Task: estimate the r²SCAN+rVV10 result for NaLi$_{2}$Tl$_{3}$Br$_{6}$ (space group C2/m, No. 12).
Answer: electron density-of-states effective mass 1.1 m_0, effective density of states at the conduction band edge at room temperature 2.7e+19 cm^-3, energy separation between the two lowest conduction bands 0.23 eV, hole effective mass m$_{p}$* 0.68 m_0, m*$_{DOS}$,h 0.91 m_0 and N$_{V}$ (300 K) 2.2e+19 cm^-3

Q: What does DFT (r2SCAN) give for Tl3IrF6 (space group Immm)?
A: The number of 2p electrons per fluorine atom in filled states is 5.6 and the barycentre of the filled part of the F 2p band referenced to the valence band edge E$_{v}$ is -5.04 eV.

Task: estimate the r²SCAN+rVV10 result for Nb$_{2}$PdSe$_{2}$S$_{4}$ (space group C2/m, No. 12).
Answer: modulus of elasticity in shear 24.4 GPa, elastic modulus (E) 61.8 GPa, Poisson ratio 0.26, density 5.25 g cm⁻³, bulk modulus under hydrostatic loading 33.9 GPa and Ranganathan–Ostoja-Starzewski anisotropy index 3.4

Q: What does DFT (r2SCAN) give for Sr2AgSn8 (space group P4/mmm)?
A: The ε$_{2}$^inter(3 eV) is 7.4 and the ε$_{2}$^inter(5 eV) is 5.0.

Task: estimate the DFT (r2SCAN) result for Ca$_{5}$As$_{2}$OS (space group Cmc2$_{1}$, No. 36).
Answer: B/G ratio 1.52, longitudinal speed of sound 5.04 km s⁻¹, shear sound velocity 2.98 km s⁻¹, average sound speed v$_{avg}$ 3.31 km s⁻¹, Debye characteristic temperature 345 K and κ$_{min}$ 0.75 W/mK

Q: What does DFT (r2SCAN) give for Ba$_{2}$SrGa$_{2}$ (space group Immm, No. 71)?
A: The absorption cross section per unit volume of a small sphere in water from 400 to 700 nm is 23 μm²/μm³ and the absorption cross section per unit volume of a small sphere in water from 700 to 1350 nm is 5.4 μm²/μm³.

Q: What does r²SCAN with spin–orbit coupling give for CoRuZnGa (space group I$\bar{4}$m2, No. 119)?
A: The local orbital moment on Co for spin quantisation along the c axis is 0.063 μB, the local orbital moment on Ru for spin quantisation along the c axis is 0.000 μB, the orbital moment μ$_{L}$ of Co for spins parallel to the a axis is 0.067 μB and the orbital moment μ$_{L}$ of Ru for spins parallel to the a axis is -0.010 μB.

Q: What does r²SCAN shifted to the HSE06 gap give for chalcopyrite BeSnN$_{2}$?
A: The theoretical absorption edge offset above E$_{g}$ is 0.02 eV, the photon energy at which the direct absorption coefficient reaches 10 μm⁻¹ is 3.32 eV, the α$_{dir}$(589 nm) is 0.00 per μm and the photovoltaic efficiency limit of a 0.5 μm film from direct optical transitions is 12.8 %.

Q: What does r²SCAN+rVV10 give for Rb$_{3}$YSc$_{2}$Se$_{6}$ (space group C2/m, No. 12)?
A: The theoretical direct band gap is 2.46 eV.

Task: estimate the r²SCAN+rVV10 result for SiP$_{2}$S$_{6}$ (space group R3, No. 146).
Answer: rate of change of the band gap with pressure 44.2 meV/GPa, theoretical V(dE_g/dV) -1.10 eV, theoretical change in the smallest direct energy gap per unit volumetric strain 0.40 eV and bulk modulus under hydrostatic loading 24.9 GPa

Task: estimate the r²SCAN+rVV10 result for Ba$_{2}$YMnS$_{5}$ (space group Cmc2$_{1}$, No. 36).
Answer: hole mass along the a-axis 2.5 m_0, hole mass along the b-axis 8.9 m_0 and effective mass of holes in the c direction 17 m_0

Task: estimate the r²SCAN shifted to the HSE06 gap result for CaCu(SeO3)2 (space group C2/c).
Answer: refractive index n at 37° from [100] (λ = 589 nm) 1.74, principal refractive index at 589 nm (axis inclined 36° to c) 1.92 and real part of the refractive index for E ∥ b at 589 nm 1.96

Q: What does DFT (r2SCAN) give for Ba$_{2}$PdAu$_{3}$Al$_{4}$ (space group P$\bar{4}$m2, No. 115)?
A: The real relative permittivity (n² − k²) at 633 nm is -10 and the imaginary relative permittivity (2nk) at 633 nm is 15.

Task: estimate the r²SCAN+U result for Li$_{4}$MnF$_{7}$ (space group P$\bar{1}$, No. 2).
Answer: N$_{V}$ (300 K) 4.3e+20 cm^-3, VB1–VB2 splitting in the spin channel of the VBM 1.51 eV and splitting between the highest spin-up and highest spin-down valence states 0.36 eV

Q: What does r²SCAN+rVV10 give for C$_{9}$H$_{6}$O$_{7}$Sr (space group P$\bar{1}$, No. 2)?
A: The B/G ratio is 2.04, the longitudinal speed of sound is 4.43 km s⁻¹, the shear sound velocity is 2.41 km s⁻¹, the average sound speed v$_{avg}$ is 2.69 km s⁻¹, the Debye characteristic temperature is 369 K and the κ$_{min}$ is 1.1 W/mK.

Q: What does DFT (r2SCAN) give for Sr3RhTiO7 (space group I4mm)?
A: The site-averaged Rh spin moment (incl. induced contributions) is 1.08 μB.